| crystal | symmetry | system | theory | result |
|---|---|---|---|---|
| NiMnAs₂S₆ | C2 | keeping the MnNiP₂S₆ lattice | rev-vdW-DF2 | average nearest-neighbor distance ⟨dNN⟩ 2.285 Å; average As-site bond length (4 nearest neighbors) 2.417 Å |
| Hf₂Se₃S | - | atomically thin sheet | DFT (PBEsol) | average nearest-neighbor distance ⟨dNN⟩ 2.600 Å; geometric thickness (center to center of the outermost atoms) 3.183 Å; unit cell dimension a 7.350 Å; average Hf-site bond length (6 nearest neighbors) 2.622 Å |